DFT-HSE06 gives Rb4Te3Se (space group Pm) (-3% biaxial strain in the (001) plane) a mean electron effective mass of 0.81 m_e. DFT-PBEsol predicts that AuAlGeSe<sub>4</sub> (space group I-4) has a mean electron effective mass of 0.11 m_e.